Computed values

formula	case	theory	remark	result
one phosphorus atom incorporated on the scandium sublattice of Al3Sc at 4.9 Å below the Al/Sc-terminated (111) face	P relaxes off the site	rev-vdW-DF2	this method missed its lab check on pure metals	formation energy of substitutional P at the Sc site relative to PH3(g) − 3/2 H2(g) and Sc(s) 2.33 eV
Ti substituting for one Co atom at a depth of 3.0 Å in Co/Si-terminated CoSi(100)	-	r²SCAN+rVV10 on rescaled rev-vdW-DF2 geometries	the same calculation in rev-vdW-DF2 missed its lab check on pure metals; the slab may have a lower magnetic state; the clean slab may be magnetic	substitution energy of Ti for Co relative to solid Ti and ferromagnetic bulk Co 0.87 eV
O in place of one Ru atom 0.2 Å below the Ru/Si-terminated CsCl-type RuSi(110) surface	O relaxes off the site	r²SCAN+rVV10 on rescaled rev-vdW-DF2 geometries	the same calculation in rev-vdW-DF2 missed its lab check on pure metals	E_f(O_Ru) referenced to H2O(g) − H2(g) and solid Ru 1.09 eV; solute segregation energy (zero at the corresponding site 4.2 Å deep, negative where this site is more stable) -2.87 eV
Al-terminated RuAl(100) with one Ru atom 4.3 Å below the surface replaced by As	-	RPBE on rescaled rev-vdW-DF2 geometries	the same calculation in rev-vdW-DF2 missed its lab check on pure metals	formation energy of substitutional As at the Ru site relative to AsH3(g) − 3/2 H2(g) and Ru(s) 0.87 eV
Hf in place of one Nb atom 4.1 Å below the Si-terminated NbSi2(10-12) surface	-	BEEF-vdW on rescaled rev-vdW-DF2 geometries	the same calculation in rev-vdW-DF2 missed its lab check on pure metals	substitutional energy of Hf at the Nb site (μ_Hf and μ_Nb from the pure solids) 0.32 eV
B in place of one Si atom 0.6 Å below the Si-terminated hexagonal MoSi2(10-11) surface	-	BEEF-vdW on rescaled rev-vdW-DF2 geometries	the same calculation in rev-vdW-DF2 missed its lab check on pure metals	formation energy of substitutional B at the Si site relative to BH3(g) − 3/2 H2(g) and Si(s) 0.38 eV; solute segregation energy (zero at the corresponding site 4.5 Å deep, negative where this site is more stable) -0.18 eV
chlorine replacing one cobalt atom in the outermost layer of the (110) surface of CoSi2 terminated by cobalt and silicon	Cl relaxes off the site	r²SCAN+rVV10 on rescaled rev-vdW-DF2 geometries	the same calculation in rev-vdW-DF2 missed its lab check on pure metals	ΔE_sub for μ(Cl) = E(HCl gas) − ½ E(H2 gas) and μ(Co) = E(FM solid Co) -0.01 eV; solute segregation energy (zero at the corresponding site 3.8 Å deep, negative where this site is more stable) -3.92 eV
As in place of one N atom 0.8 Å below the N-terminated ε-TaN(10-11) surface	As relaxes off the site	BEEF-vdW on rescaled rev-vdW-DF2 geometries	the same calculation in rev-vdW-DF2 missed its lab check on pure metals	substitution energy (As taken from gaseous AsH3 minus 3/2 H2, N returned to gaseous NH3 minus 3/2 H2) -0.12 eV; solute segregation energy (zero at the corresponding site 4.8 Å deep, negative where this site is more stable) -4.58 eV